DFT (r2SCAN) run on NdAuSb (P6_3/mmc) (remark: metallic, and in good metals electrons carry most of the heat) finished: bulk over shear modulus = 1.98, longitudinal sound speed = 3.58 km/s, transverse sound speed = 1.97 km/s, mean sound speed = 2.19 km/s, Debye temperature = 221 K, minimum lattice thermal conductivity = 0.48 W/(m K)